Formula, Space group, Theory, Result, observed
InNb2F11, Ibam, r2SCAN with spin–orbit coupling, valence spin splitting 0.00 meV; valence spin splitting coefficient α 0.00 eV Å; conduction spin splitting 0.00 meV; conduction spin splitting coefficient α 0.00 eV Å, -
Ag6 Pd1 Zn10, "P3̄1m, #162", r²SCAN, interband ε2 (0.5 eV) 153; interband ε2 (0.75 eV) 64; interband ε2 (1 eV) 38; interband ε2 (1.25 eV) 27; interband ε2 (1.5 eV) 22; interband ε2 (2 eV) 16, -
Br12 Cu1 La7, "R3̄, #148", r2SCAN+rVV10, mean Bader charge (La) 1.59 e; mean Bader charge (Cu) -2.22 e; mean Bader charge (Br) -0.74 e, -
Ce3 Nb1 O7, "Cmcm, #63", r2SCAN+U, "electrons per atom (filled shells, Ce 5d) 1.1; band centre from the valence band top (filled shells, Ce 5d) -5.09 eV; electrons per atom (filled shells, Ce 4f) 1.2; band centre from the valence band top (filled shells, Ce 4f) -0.57 eV; electrons per atom (filled shells, Nb 4d) 2.5; band centre from the valence band top (filled shells, Nb 4d) -6.33 eV", -
Nb1 Ru1 Ta2, "P4/mmm, #123", r²SCAN, width of hyperbolic range 0.00 eV; mean interband ε2 from 800 to 2500 nm 48, -
C8H13NO3S, P21, r2SCAN+rVV10, "electrons per atom (filled shells, C 2p) 2.7; band centre from the valence band top (filled shells, C 2p) -4.56 eV; electrons per atom (filled shells, H 1s) 0.7; band centre from the valence band top (filled shells, H 1s) -5.35 eV; electrons per atom (filled shells, O 2p) 4.6; band centre from the valence band top (filled shells, O 2p) -3.52 eV", -
Br1 Cs3 Mo2 O7, "P6₃/mmc, #194", r²SCAN, bulk over shear modulus 2.12; longitudinal sound speed 2.96 km/s; transverse sound speed 1.59 km/s; mean sound speed 1.78 km/s; Debye temperature 187 K; minimum lattice thermal conductivity 0.42 W/(m K), -
Ce3 S6 Sr1, "P2₁/m, #11", r2SCAN+rVV10, magnetisation 0.090 T; spin polarisation at Fermi level 100 %, -
Ba2PtSb3, Fmmm, r2SCAN+rVV10, interband ε2 (3 eV) 9.8; interband ε2 (5 eV) 6.0, -
dibismuth tritelluride, "Pnma, #62", r2SCAN+rVV10, energy above hull 48 meV/atom; cohesive energy 2.74 eV/atom; density 7.58 g/cm³; formation energy with spin-orbit coupling -0.144 eV/atom, "Bi2Te3 (R-3m): cohesive energy = 2.34 eV per atom (heats of formation), density = 7.7 g/cm³ (300 K), formation enthalpy = -77.4 kJ/mol, or -0.1604 eV/atom (298 K)"
Fr2H2Se, C2/c, r2SCAN+rVV10, nearest neighbours (H–H) 0.75 Å; nearest neighbours (Fr–H) 3.46 Å; nearest neighbours (Fr–Se) 3.65 Å, -
ScVGe, P4/nmm, r²SCAN, elastic constant (C11) 153 GPa; elastic constant (C12) 136 GPa; elastic constant (C13) 70.7 GPa; elastic constant (C33) 228 GPa; elastic constant (C44) 76.6 GPa; elastic constant (C66) 122 GPa, -